DFT results

Ba2Se3 [I41md, No. 109] / r2SCAN+rVV10 / gap slope with pressure -38.4 meV/GPa / calculated gap slope with log volume 1.32 eV / calculated least direct gap slope with log volume 1.33 eV / hydrostatic bulk modulus 34.5 GPa
ZrTi4Fe5 [P4/mmm, No. 123] / r2SCAN / interband ε2 (0.5 eV) 61 / interband ε2 (0.75 eV) 39 / interband ε2 (1 eV) 25 / interband ε2 (1.25 eV) 21 / interband ε2 (1.5 eV) 19 / interband ε2 (2 eV) 18
ScAu2Sn [Cmcm, No. 63] / r2SCAN / energy of formation -0.59 eV/atom
BaAu3Bi [C2/m] / r2SCAN+rVV10 / width of hyperbolic range 0.00 eV / mean interband ε2 from 800 to 2500 nm 30
Ni3InSnSe2 [R-3m, No. 166] / r2SCAN / interband ε2 (0.5 eV) 52 / interband ε2 (0.75 eV) 36 / interband ε2 (1 eV) 15 / interband ε2 (1.25 eV) 16 / interband ε2 (1.5 eV) 17 / interband ε2 (2 eV) 13
BaPtZn2Ga [Imm2, No. 44] / r2SCAN / calculated band gap with spin-orbit coupling 0.00 eV
MnZn2Ga [P4/mmm, No. 123] / r2SCAN / shear modulus 55.5 GPa / Young's modulus 138 GPa / Poisson ratio 0.25 / density 7.59 g/cm³ / hydrostatic bulk modulus 90.4 GPa / universal anisotropy index 0.16
Sr2ZrTiO6 [P4mm, No. 99] / r2SCAN / quadrupole coupling size (Ti) 29.7 MHz / highest NQR line (Ti) 6.36 MHz
Sm4Si2O7Se3 [I41/amd, No. 141] / r2SCAN / mean Bader charge (Sm) 2.11 e / mean Bader charge (Si) 3.31 e / mean Bader charge (O) -1.61 e / mean Bader charge (Se) -1.26 e
Co21Ge2B6 [Fm-3m, No. 225] / r2SCAN / log moment slope with log volume 1.33 / hydrostatic bulk modulus 237 GPa
LaAsO3 [R-3m, No. 166] / r2SCAN+rVV10 / energy of formation -2.52 eV/atom
Ti2SbS6 [C2/m, No. 12] / r2SCAN+rVV10 / resistivity times mean free path along worst axis 741 ×10⁻¹⁶ Ω m²
Ti3Ni4 [R-3] / r2SCAN / states at the Fermi level 0.67 per eV per atom
Sr3Pd4Ga4 [I-43m, No. 217] / r2SCAN / volume 22.1 Å³/atom
Eu2RhH7 [C2/c] / r2SCAN / volume 11.2 Å³/atom
Cr3MnIr12 [P4/mmm, No. 123] / r2SCAN / net moment 0.40 μB/atom
NaCu2SnF8 [Cmmm, No. 65] / r2SCAN / calculated whole band gap of the insulating spin 1.78 eV
PbCd2UO6 [R-3, No. 148] / r2SCAN / field gradient Vzz (O) 2.56 ×10²¹ V/m² / field gradient's asymmetry (O) 0.75 / quadrupole coupling size (O) 1.58 MHz / highest NQR line (O) 0.437 MHz
CuSc5Se4 [I4/m, No. 87] / r2SCAN / resistivity times mean free path along worst axis 55.8 ×10⁻¹⁶ Ω m²
Ag6ClF5 [C2/m, No. 12] / r2SCAN / mean electron mass 0.39 m_e
iodine heptafluoride [Aea2, No. 41] / r2SCAN+rVV10 / electron density of states mass 1.2 m_e / effective density of conduction states at 300 K 3.3e+19 per cm³ / distance to the next conduction band 0.49 eV / hole mass 17 m_e / hole density of states mass 34 m_e / effective density of valence states at 300 K 5.1e+21 per cm³
Cs3TlU2Se6 [C2/m] / r2SCAN+rVV10 / field gradient Vzz (Tl) 12.0 ×10²¹ V/m² / field gradient's asymmetry (Tl) 0.38
La2NiCu [Amm2, No. 38] / r2SCAN / states at the Fermi level per eV per atom of its element (La 5d) 1.27 / states at the Fermi level per eV per atom of its element (La 4f) 0.11 / states at the Fermi level per eV per atom of its element (Ni 3d) 0.35 / states at the Fermi level per eV per atom of its element (Cu 3d) 0.10
Y3Rh2Ir [P4/mmm, No. 123] / r2SCAN / magnetisation 0.019 T / spin polarisation at Fermi level -2 %
Cs3Tl3PbBr8 [R-3m, No. 166] / r2SCAN shifted to the HSE06 gap + SOC / onset of direct absorption at 1 per μm 3.81 eV / calculated onset above band gap 0.22 eV / onset of direct absorption at 10 per μm 4.00 eV / direct absorption at 589 nm 0.00 per μm / efficiency of an ideal solar cell 0.5 μm thick by direct absorption 0.3 %
Rb2CuPS4 [Fddd, No. 70] / r2SCAN+rVV10 / hole mass (along a) 1.4 m_e / hole mass (along c) 1.8 m_e / hole mass (along b) 6.0 m_e
Ca2YMg [P4mm] / r2SCAN / electrons per atom (filled shells, Y 4d) 2.4 / band centre from the Fermi level (filled shells, Y 4d) -0.82 eV
Ca2Au3InGe4 [P-4m2, No. 115] / r2SCAN / interband ε2 (0.5 eV) 64 / interband ε2 (0.75 eV) 30 / interband ε2 (1 eV) 23 / interband ε2 (1.25 eV) 19 / interband ε2 (1.5 eV) 15 / interband ε2 (2 eV) 20
HfNbCAs [P63mc, No. 186] / r2SCAN / mean interband ε2 from 800 to 2500 nm 38
Rb2AuI8 [C2/m] / r2SCAN+rVV10 / mean Bader basin volume (Rb) 30.2 Å³ / mean Bader basin volume (Au) 27.8 Å³ / mean Bader basin volume (I) 47.1 Å³
Ca3Rh2Zn4 [C2/m, No. 12] / r2SCAN / width of hyperbolic range 0.00 eV / mean interband ε2 from 800 to 2500 nm 36
Cu2SbTe [P-6m2, No. 187] / r2SCAN / energy of formation 0.04 eV/atom